Calculated properties

Calculations on monoclinic LiSrCaMg2AlN4 in #10 with r2SCAN yield a volume of 13 Å³ per atom.

Calculations on rhombohedral HoInS2 in #166 with r2SCAN+rVV10 (remark: 4f moments left out) yield a net magnetic moment of 0.0 μB per atom.

Calculations on cubic rubidium antimonide in #225 with HSE06 yield a calculated band gap of 1.2 eV. Experimentally, it has a band gap of 1.0 eV (cubic, Li3Bi type, p-type).

With r2SCAN, we obtain for tetragonal Zr3GeO8 in #121 (remark: without LO-TO splitting) a highest zone-center phonon frequency of 763 cm⁻¹.